{"compound": "Na3Cr3VO8", "space_group": "C2", "method": "DFT-HSE06", "computed band gap [eV]": 2.85}
{"compound": "Nb4AuAl", "space_group": "Cmmm", "method": "DFT-r2SCAN", "computed band gap [eV]": 0.00}
{"compound": "LaSiBO5 stillwellite", "space_group": "P3_1", "method": "DFT-HSE06", "computed band gap [eV]": 7.18}
{"compound": "NaTlCa2Br6", "space_group": "R3", "method": "DFT-HSE06", "computed band gap [eV]": 4.80}
{"compound": "CoIr3", "space_group": "Pmmm", "method": "DFT-HSE06", "computed band gap [eV]": 0.00}
{"compound": "C12H9F3N2Si", "space_group": "P-1", "method": "r2SCAN+rVV10", "computed band gap [eV]": 1.75}
{"compound": "CuOsF7", "space_group": "Imma", "method": "DFT-HSE06", "computed band gap [eV]": 3.34}
{"compound": "Ag5NiCl12", "space_group": "C2/m", "method": "r2SCAN+U+rVV10", "computed band gap [eV]": 0.07}
{"compound": "HgFeNpO6", "space_group": "P4_2nm", "method": "DFT-HSE06", "computed band gap [eV]": 2.04}
{"compound": "C15H12AuNO2", "space_group": "P-1", "method": "DFT-HSE06", "computed band gap [eV]": 3.25}
{"compound": "YTa3O9", "space_group": "P1", "method": "DFT-HSE06", "computed band gap [eV]": 4.54}
{"compound": "V3Ga", "space_group": "Fm-3m", "method": "DFT-HSE06", "computed band gap [eV]": 0.79, "experiment": "V3Ga (phase not stated): band gap 0 eV (a metal, no gap)"}